DFT results

When CaAu8Bi3 (space group R3m) is calculated with r²SCAN+rVV10, the formation energy is -0.20 eV per atom.
We ran r2SCAN on Nd2BiO2 (space group I4/mmm) and found that its formation energy is -2.82 eV per atom.
When Ni1 Sc2 Si1 (space group P2$_1$/m, #11) is calculated with r2SCAN, the formation energy is -0.70 eV per atom.
We ran r2SCAN on Ag2 Ge1 S2 Te1 (space group Cmc2$_1$, #36) and found that its formation energy is -0.22 eV per atom.
When Ga1 La1 Pd2 (space group Pnma, #62) is calculated with r2SCAN, the formation energy is -0.90 eV per atom.
When full-Heusler Rh$_2$MnSn is calculated with r2SCAN, the formation energy is -0.60 eV per atom.
When zinc blende MgSe is calculated with r2SCAN, the formation energy is -1.47 eV per atom. Experimentally, MgSe (phase not stated) has a formation enthalpy of -65.2 kcal/mol (298 K).
When As1 Cu1 Hf1 Si1 (space group P4/nmm, #129) is calculated with r2SCAN, the formation energy is -0.59 eV per atom.
We ran r2SCAN on N5 Tm4 Zr1 (space group I4/m, #87) and found that its formation energy is -2.12 eV per atom.
When CaV2O6 (space group C2/m) is calculated with r2SCAN, the formation energy is -2.83 eV per atom. Experiment gives it a formation enthalpy of -2329.3 kJ/mol, or -2.6824 eV/atom (single crystal, 298 K).
We ran r²SCAN+rVV10 on Cr2 O4 Si1 (space group Fddd, #70) and found that its formation energy is -2.38 eV per atom.
When Na5CoO2Se (space group P4/mmm) is calculated with r²SCAN+rVV10, the formation energy is -1.27 eV per atom.